{"compound": "one Se atom on a free-standing h-BN sheet, one layer thick, with a 21.8° tilt boundary of pentagonal and heptagonal rings containing B–B bonds", "system": "the relaxed defect's two sides differ, and one is called the upper", "method": "r²SCAN+rVV10", "remark": "barely checked against measurements", "binding energy (at its deepest site, against the free atom, positive if bound) [eV]": 2.52, "energy relative to an adatom on the pristine sheet (at its deepest site) [eV]": -2.07}
{"compound": "one Zr atom on free-standing monolayer 1H-MoSe2 with one Se vacancy in the upper face", "method": "RPBE on r²SCAN+rVV10 geometries", "remark": "the same calculation in r2SCAN+rVV10 missed its lab check", "binding energy (at its deepest site, against the free atom, positive if bound) [eV]": 5.96, "energy relative to an adatom on the pristine sheet (at its deepest site) [eV]": -4.08}